1. model Mo native-oxide surface (amorphous MoO3, 4.1 OH sites/nm²) with respect to amorphous SiO2 (4.1 OH sites/nm²), initial uptake of methoxo(methyl)bis(methylcyclopentadienyl)hafnium with no inhibitor, precursor at 10 Pa: transition-state theory on r2SCAN+rVV10 (no better than guessing on published processes) (remark: this method missed its lab check on sticking probabilities; first steps on ideal surfaces, not a film's selectivity; one patch of a glass that a learned potential made; the reference surface relaxed to a lower form; the slab has a lower form; this approach missed its lab check on selectivity; uptake on oxidised Mo is rough) decimal log of the ratio of uptake rates on oxidized Mo and on SiO2 at 150 °C 0.0, decimal log of the ratio of uptake rates on oxidized Mo and on SiO2 at 250 °C 0.6, decimal log of the ratio of uptake rates on oxidized Mo and on SiO2 at 350 °C 0.7